Calculated properties

| compound | case | functional | remark | oxygen-17 quadrupolar coupling C_Q [MHz] |
|---|---|---|---|---|
| low-density amorphous InGaZnO4 (5.53 g/cm³) | O atom (bonded to 2 In and 1 Zn; to 3 In and 1 Zn without the defect; 2.26 Å from the defect) at an O vacancy (charge 0; the missing O was bonded to 3 In and 1 Ga; nearest metals In at 2.2 Å, Ga at 2.2 Å, In at 2.4 Å, In at 2.8 Å and In at 3.0 Å) | HSE06 on r²SCAN geometries | such values missed their lab check; a learned potential made the glass; the sign means little, as η is near 1 | 4.68 |